DFT results

| Compound | Space group | Method | Energy separation between the two highest valence bands [eV] |
|---|---|---|---|
| monoclinic KAcPtO3 | C2/m | r2SCAN meta-GGA | 0.34 |
| KTl2AgF8 | Pmmm | r2SCAN meta-GGA | 0.00 |
| monoclinic LiCa2ScSe4 | P2/m | r2SCAN meta-GGA | 0.00 |
| Ba2LaTaO6 | Fm-3m | r2SCAN meta-GGA | 0.00 |
| monoclinic ordered SrBr1.5Cl0.5 | C2/m | r²SCAN+rVV10 | 0.06 |
| trigonal Ag2Zr(PO4)2 | P-3 | r2SCAN meta-GGA | 0.00 |
| Tl2PbTe2 | R-3m | r²SCAN+rVV10 | 0.81 |
| monoclinic Bi2TeO5 | P21/c | r2SCAN meta-GGA | 0.00 |